First-principles data

Hf15 Mg16 N32 Ti1 (1 0 0) [P$\bar{4}$m2] was studied in DFT-r2SCAN, where its surface energy per unit area equals 1.37 J m-2.